Computed values

r2SCAN meta-GGA run on Hf₂Pd₂AlSb (I4̄2d), Pd 3d core-level photoemission, reference: palladium, in space group 225 finished: EB referred to the valence-band maximum (VBM) = 337.48 eV, binding energy shift ΔEB = 2.40 eV, initial-state core-level shift = 1.48 eV, final-state contribution to the CLS = 0.92 eV
r2SCAN + spin-orbit coupling run on Ba₂Mg₂P₃ (C2/m), positive charge carriers (holes) (remark: The undoped crystal's own electrons and holes change the coefficient by 10 μV/K or more up to 10¹⁸ per cm³ at 600 K and up to 10¹⁹ at 900 K, and the second set's often at heavier doping and lower temperature too. Those values, of which some even have their sign reversed, hang on the gap, and on giving electrons and holes the same relaxation time. r2SCAN usually makes a gap too narrow. HSE06 gives these bands a gap of 0.94 eV) finished: Seebeck coefficient S at T = 900 K and doping concentration 1e+18 cm⁻³ = -90 μV/K, Seebeck coefficient S at T = 900 K and doping concentration 1e+19 cm⁻³ = 206 μV/K, Seebeck coefficient S at T = 900 K and doping concentration 1e+20 cm⁻³ = 237 μV/K, Seebeck coefficient S at T = 900 K and doping concentration 1e+21 cm⁻³ = 49 μV/K
r2SCAN meta-GGA run on K4CaNp3O12 (Im-3m), at 300 K finished: size of cubic forces relative to harmonic forces in per cent for classical thermal motion = 14, Γ_4ph as a percentage of Γ_total for heat-carrying phonons = 23, Wigner coherence term as a percentage of total κL = 32
r2SCAN + spin-orbit coupling run on Bi₄SnS₇ (P3̄m1), positive charge carriers (holes) (remark: The undoped crystal's own electrons and holes change the coefficient by 10 μV/K or more up to 10¹⁸ per cm³ at 300 K, up to 10²⁰ at 600 K and up to 10²⁰ at 900 K, and the second set's often at heavier doping and lower temperature too. Those values, of which some even have their sign reversed, hang on the gap, and on giving electrons and holes the same relaxation time. r2SCAN usually makes a gap too narrow. HSE06 gives these bands a gap of 0.50 eV) finished: Seebeck coefficient S at T = 300 K and doping concentration 1e+18 cm⁻³ = 395 μV/K, Seebeck coefficient S at T = 300 K and doping concentration 1e+19 cm⁻³ = 478 μV/K, Seebeck coefficient S at T = 300 K and doping concentration 1e+20 cm⁻³ = 290 μV/K, Seebeck coefficient S at T = 300 K and doping concentration 1e+21 cm⁻³ = 117 μV/K